{"formula": "WNi₂Si₃", "sg": "Pmc2₁", "xc": "BLYP", "calculated VBM–CBM gap [eV]": 0.00}
{"formula": "SiO₂", "sg": "I4₁/amd", "case": "N substituting for O (N(O)) (site 1 of 3), with 3.12% nitrogen", "xc": "DD-PBE0", "calculated energy of the lowest unoccupied state relative to the highest occupied state [eV]": 6.994, "net spin magnetic moment per cell [μ_B]": 1, "largest local spin magnetic moment μ_spin [μ_B]": 0.635}
{"formula": "laurionite-type HPbOI", "case": "(0 1 0)-oriented surface, d_slab = 4.2 Å", "xc": "sX-LDA", "calculated VBM–CBM gap [eV]": 3.06}
{"formula": "HoTl3", "sg": "Pm-3m", "case": "(111) surface, 8.1 Å film", "xc": "DFT (PBEsol)", "remark": "doubtful", "degree of spin polarisation around E_F [%]": -67.42}
{"formula": "TiTaNbRu₃", "sg": "P4mm", "case": "(1 1 0)-oriented surface, d_slab = 4.3 Å", "xc": "PET-MAD-S 1.6 (machine-learned potential)", "surface energy σ [J m⁻²]": 2.29}
{"formula": "bixbyite Y₂O₃", "case": "Na substituting for Y (Na(Y)) (site 1 of 2), 1 in every 16 substituted", "xc": "DFT (PBEsol)", "net spin magnetic moment per cell [μ_B]": 2, "largest local spin magnetic moment μ_spin [μ_B]": 0.148}
{"formula": "TiSiO₄", "sg": "P2₁/c", "xc": "DFT-LDA", "remark": "doubtful: it includes the strain energy of another functional's geometry", "ΔE_f [eV atom⁻¹]": -3.23}
{"formula": "Ti₄MoC₅", "sg": "R3̄m", "case": "Hf substituting for Ti (Hf(Ti)) (site 1 of 2), 1 in every 16 substituted", "xc": "HSE06 hybrid DFT", "electronic DOS in a window of about ±0.4 eV centered on the Fermi energy [states/eV per atom]": 0.184}